Calculated properties

ZnO in the flat-layer P6_3/mmc-type hexagonal structure (planarity imposed), 8.33% of cation sites occupied by Sr, stress-free, Zn44Sr4O48 SQS supercell, one configuration by r2SCAN+rVV10 => average volume per cation 23.65 Å^3, axial ratio 1.309
polar orthorhombic (Pca21) ZrO2 with Gd on 6.25% of the cation sites and compensating vacancies on 1.56% of the O sites, (001) film at -3% biaxial strain, one quasi-random Zr30Gd2O63 cell, uniform polarization reversal through the tetragonal structure by r2SCAN+rVV10 (remark: 4f levels left out) => V_TS per cation 33.00 Å^3, computed energy gap (at the transition state) 4.19 eV
HfO2 (polar orthorhombic Pca2₁) doped with Cd on 6.25% of the cation sublattice and charge-balanced by vacancies on 3.12% of O sites, stress-free boundary conditions, one quasirandom Hf30Cd2O62 simulation cell, whole-cell polarization switching that swaps polar and spacer layers by r2SCAN+rVV10 => V_TS per cation 33.43 Å^3, computed energy gap (at the transition state) 3.84 eV
Al/Nb co-substituted HfO2 (monoclinic, P21/c) with cation fractions of 6.25% and 6.25%, respectively, on a (001) polar-phase template at 0% epitaxial strain, in its own energetically favored orientation, one Hf28Al2Nb2O64 quasirandom configuration by r2SCAN+rVV10 => average volume per cation 33.64 Å^3, mean biaxial stress (tension positive) 1.2 GPa
rock salt Al0.67Sc0.33N with Mg on 8.33% of the cation sites and Hf on 8.33% of the cation sites, stress-free, one quasi-random Al24Sc16Hf4Mg4N48 cell by r2SCAN+rVV10 => average volume per cation 19.66 Å^3
Mg/O co-substituted wurtzite Al0.67Sc0.33N (4.17% of cation sites Mg, 4.17% of anion sites O), zero stress, single Al30Sc16Mg2N46O2 SQS, homogeneous polarization switching via the nonpolar h-BN-like phase by r2SCAN+rVV10 => V_TS per cation 22.13 Å^3, saddle-point c/a ratio 1.292, computed energy gap (at the transition state) 2.17 eV
rock salt Al0.75Sc0.25N with Ca on 2.08% of the cation sites and Zr on 2.08% of the cation sites, stress-free, one quasi-random Al34Sc12ZrCaN48 cell by r2SCAN+rVV10 => average volume per cation 18.58 Å^3
sphalerite-type GaN with Mg and Ti occupying 8.33% and 8.33% of the cation sublattice, respectively, stress-free, Ga40Mg4Ti4N48 SQS supercell, one configuration by r2SCAN+rVV10 => average volume per cation 22.99 Å^3
Ge-substituted Pbca ZrO2 (antipolar orthorhombic), Ge/(all cations) = 12.5%, stress-free, Zr28Ge4O64 SQS supercell, one configuration by r2SCAN+rVV10 => average volume per cation 33.18 Å^3
non-polar orthorhombic (Pbcn) HfO2 with Y on 6.25% of the cation sites, compensating vacancies on 1.56% of the O sites and uncompensated vacancies on 3.12% of the O sites, stress-free, Hf30Y2O61 SQS supercell, one configuration by r2SCAN+rVV10 (remark: an electronic state is unsure) => average volume per cation 36.34 Å^3
antipolar o-HfO2 (Pbca) with 6.25% of cation sites occupied by In and 6.25% by Ta, stress-free, Hf28In2Ta2O64 SQS supercell, one configuration by r2SCAN+rVV10 => average volume per cation 32.83 Å^3
rs-Ga0.75Sc0.25N with 2.08 cation% B, stress-free, Ga35Sc12BN48 SQS supercell, one configuration by r2SCAN+rVV10 => average volume per cation 19.77 Å^3
wurtzite-type AlN with scandium substituted on 41.7% of the cation sites, film orientation (0001), -2% biaxial strain, single quasi-random Al28Sc20N48 supercell, lowest unconstrained path located for switching 48 formula units by r2SCAN+rVV10 => V_TS per cation 23.40 Å^3, saddle-point c/a ratio 1.586, computed energy gap (at the transition state) 3.23 eV
antipolar orthorhombic (Pbca) ZrO2 with Ce on 6.25% of the cation sites, with the dopants filling adjacent cation planes in turn, normal to the polar phase's c axis, supercell of Zr30Ce2O64, σ_ij = 0 for all components by r2SCAN+rVV10 => average volume per cation 34.12 Å^3
polar orthorhombic ZrO2 whose cation sites are 6.25% La and 3.12% Ce, with 1.56% of the O sites vacant to compensate, stress-free, Zr29La2CeO63 SQS supercell, one configuration by r2SCAN+rVV10 => average volume per cation 34.81 Å^3, mean displacement of the anions along the polar axis from the cubic fluorite positions 0.260 Å
tetragonal (P42/nmc) ZrO2 with Y on 6.25% of the cation sites and Ta on 6.25% of the cation sites, clamped to the polar phase's (001) plane at 0% biaxial strain, in its own lowest orientation, one quasi-random Zr28Y2Ta2O64 cell by r2SCAN+rVV10 => average volume per cation 34.01 Å^3, mean biaxial stress (tension positive) 0.6 GPa